First-principles data

Q: What does r²SCAN+SOC give for Al3Cu2Sc [P6/mmm] (fixed YCu2Al3 cell)?
A: The mean density of states in a window of roughly ±0.2 eV centred on EF is 0.278 states/eV per atom.

Task: estimate the SOGGA result for AgAuCd4Zr2 [Amm2].
Answer: formation energy -0.18 eV per atom

Task: estimate the r2SCAN result for Co4Mo2TaV [P-4m2].
Answer: ρ 10.74 g/cm³, nearest-neighbor distance averaged over all atoms 2.518 angstrom, a-axis lattice constant 4.128 angstrom, unit-cell parameter c 5.985 angstrom and average distance from the V site to its 8 nearest neighbors 2.506 angstrom

Q: What does MEAM (force field) give for CrCo7 [P-6m2]?
A: The Hill-averaged shear modulus GH is 75.52 GPa, the Hill-averaged Young's modulus is 201.3 GPa, the C11 is 315.4 GPa, the C12 is 154.0 GPa, the C13 is 140.6 GPa and the C33 is 304.6 GPa.